First-principles data

Formula & System & Functional & Remark & Result \\
\hline
surface reaction CH3CHCH2_ads → CH2CHCH2_ads + H_ads on single-crystal Ir(211) & - & RPBE//rev-vdW-DF2 & not checked against measurements & ΔE_rxn (species adsorbed separately) -0.71 eV \\
Rh(111) with a terrace F density of 9.1 per nm² & etch step *RhF + *F → RhF2(g) (the Rh is an adatom, and takes F from the terrace), lateral cell area of 0.99 nm² & RPBE//r²SCAN+rVV10 & not checked against measurements; another form of the site takes a further ligand with no barrier; its electronic state is in doubt; r2SCAN+rVV10's magnetism here may be an artefact & ΔE to the adsorbed final state, prior to desorption -0.79 eV; E_rxn to the adsorbed product (lowest-energy configuration found) -1.01 eV \\
hydroxylated α-Al2O3(0001), with 15.3 bridging OH per nm² & reaction O-H* + O-SiH2(NHtBu)* → (O)2SiH2* + tBuNH2 (later ligand exchange; following O-H* + SiH2(NHtBu)2 → O-SiH2(NHtBu)* + tBuNH2; the grafted Si is bonded to one O of the surface), 1.37 nm² cell & ωB97M-V//r²SCAN+rVV10 & not checked against measurements & ΔE_rxn (separated products, best site found) 0.52 eV \\
the reaction HCO* → CO* + H* on Mo(111) & - & RPBE//rev-vdW-DF2 & not checked against measurements & ΔE_rxn (species adsorbed separately) -0.56 eV \\
non-crystalline AlN & reaction Al-N + NH3 → Al-NH2 + H-N of one molecule with one Al-N bond, one site picked for a low TS, d(Al–N) = 2.06 Å, CN(attacked Al) = 5 N, CN(leaving N) = 4 Al, ∠Al–N–Al = 99°, 116°, 137° to the bond & rev-vdW-DF2 on r²SCAN+rVV10 geometries & the same calculation in r2SCAN+rVV10 missed its lab check on reaction energies; a learned potential made the glass; other bonds change too; the search is unsure in glasses with a metal & Δ_rE relative to the infinitely separated molecule and glass, negative if exoergic 0.58 eV \\
otherwise H-covered Ge(001)-2×1 & reaction GeH4(g) → GeH3* + H* (dissociative adsorption; GeH3 goes to the Ge atom and H to the Sn atom) at the two atoms of one dimer (bare Ge and bare Sn), 2.56 nm² cell & HSE06-D3(BJ)//r²SCAN+rVV10 & not checked against measurements; other bonds change too; the product isn't quite the equation's & reaction energy with the separated reactants as the zero of energy, to the product -0.14 eV \\
dissociation of adsorbed CCHCHC to adsorbed CHCHC and C on the Al termination of γ-TiAl(110) & - & optB88-vdW//rev-vdW-DF2 & not checked against measurements & ΔE_rxn (species adsorbed separately) 0.46 eV \\
a-Si2N2O surface with 1.7 NH2 nm⁻², 3.4 OH nm⁻² and 3.4 NH nm⁻² & reaction N-H* + SiCl4 → N-SiCl3* + HCl, lateral cell area: 1.18 nm² & ωB97M-V//r²SCAN+rVV10 & not checked against measurements; its edge-sharing tetrahedra may be unusually reactive; one patch of a glass that a learned potential made; the slab has a lower form & reaction energy including product desorption, relative to the separated reactants -0.20 eV \\
O2(a) → 2 O(a), TiN(100), N/Ti termination & - & r²SCAN+rVV10//rev-vdW-DF2 & not checked against measurements & ΔE_rxn (species adsorbed separately) -3.39 eV \\
splitting of chemisorbed Al(C2H5)Cl2 into adsorbed Al(C2H5)Cl and a chlorine adatom on Al-terminated Al3Ta(110) & - & r²SCAN+rVV10//rev-vdW-DF2 & this method puts whole depositions too far uphill & ΔE_rxn (species adsorbed separately) 0.53 eV \\
4H-SiC(000-1) with single-bilayer steps and hydrogen passivation everywhere but the reaction site & reaction H(g) + NH2* → NH* + H2(g) (abstraction by a radical) at a surface Si atom at a step's edge, co-adsorbed H on an adjacent Si, slab supercell with 2.62 nm² surface area per side & rev-vdW-DF2//r²SCAN+rVV10 & not checked against measurements & E_rxn (separated products vs. separated reactants) 0.05 eV \\
formation of cyclo[CCHCHCHCH]* and H* from a chemisorbed Cp ligand on Co(0001) & - & RPBE//rev-vdW-DF2 & not checked against measurements & ΔE_rxn (species adsorbed separately) 0.69 eV \\
amorphous Si3N4 film surface with NH2 and NH site densities of 4.3 and 4.3 nm⁻², respectively & reaction N-[C4H8O]* + Hf(NEtMe)4 → N-Hf(NEtMe)3* + [C4H8O]NEtMe* (Hf(NEtMe)4 = tetrakis(ethylmethylamido)hafnium) at a full inhibitor layer of butanal (bound by butanal → C4H8O*; 0.9 per nm²), lateral cell area: 1.16 nm² & r²SCAN+rVV10 & not checked against measurements; its edge-sharing tetrahedra may be unusually reactive; one patch of a glass that a learned potential made; the slab has a lower form & ΔE, separated reactants → adsorbed products -0.19 eV \\
surface reaction CH3CHO_ads → CH3CO_ads + H_ads on single-crystal Cu(111) & - & optB88-vdW//rev-vdW-DF2 & not checked against measurements & ΔE_rxn (species adsorbed separately) 0.29 eV \\
surface reaction CH3C_ads → CH2C_ads + H_ads on single-crystal Pt(111) & - & RPBE//rev-vdW-DF2 & not checked against measurements & ΔE_rxn (species adsorbed separately) 0.59 eV \\
the reaction SiF2CH3* → SiFCH3* + F* on Si-terminated C54-TiSi2(111) & - & rev-vdW-DF2 & not checked against measurements & ΔE_rxn (species adsorbed separately) 0.26 eV \\
SiClN(CH3)2* dissociation into N(CH3)2* + SiCl* on the silicon-terminated (210) surface of TiSi (b < c < a setting) & - & rev-vdW-DF2 & not checked against measurements & ΔE_rxn (species adsorbed separately) 0.52 eV \\
dissociation of adsorbed MoO2Cl2 into adsorbed MoO2Cl and Cl on Mo/Si-terminated tetragonal MoSi2(110) & - & optB88-vdW//rev-vdW-DF2 & this method puts whole depositions too far uphill & ΔE_rxn (species adsorbed separately) 0.08 eV \\
reaction Ru(tmm)* + O* → Ru* + CH2C(CH2)CH2O* on Ru(0001) & tmm: trimethylenemethane & RPBE//rev-vdW-DF2 & this method puts whole depositions too far uphill & ΔE_rxn (species adsorbed separately) 0.86 eV \\
reaction of adsorbed TaNBr4 with adsorbed H to form adsorbed TaNBr3 and HBr on the N-terminated (10-11) surface of ε-TaN & - & optB88-vdW//rev-vdW-DF2 & this method puts whole depositions too far uphill & ΔE_rxn (species adsorbed separately) 1.42 eV \\
the reaction AlH(CH3)2Cl* + RuCl3* → Al(CH3)2Cl* + RuHCl3* on Al-terminated RuAl(100) & - & RPBE//rev-vdW-DF2 & this method puts whole depositions too far uphill; a bond is so stretched that an adsorbate may be little more than its pieces & ΔE_rxn (species adsorbed separately) -0.48 eV \\
splitting of chemisorbed SiICH3 into adsorbed SiCH3 and an iodine adatom on Si-terminated Mo3Si(110) & - & optB88-vdW//rev-vdW-DF2 & not checked against measurements & ΔE_rxn (species adsorbed separately) -0.12 eV \\
Si(100)-(2×1), with one H on each dimer atom & reaction SiH3Me → SiH2Me* + H* (opening one of the surface's Si-Si bonds; SiH3Me = methylsilane), 1.18 nm² cell & rev-vdW-DF2//r²SCAN+rVV10 & not checked against measurements & ΔE, separated reactants → adsorbed products -0.25 eV \\
(0001)-oriented LaF3 surface & ligand transfer F* + SiCl4 → Cl* + SiFCl3, which hands Cl to a top La atom (originally bonded to 9 F; already with 2 Cl in place of as many F), lateral cell area of 1.33 nm² & HSE06-D3(BJ)//r²SCAN+rVV10 & not checked against measurements; other bonds change too & reaction energy at infinite separation of both reactants and products -0.64 eV; energy change from the separated reactants to the products as adsorbed, desorption not included -1.39 eV; desorption energy of the product molecule 0.75 eV \\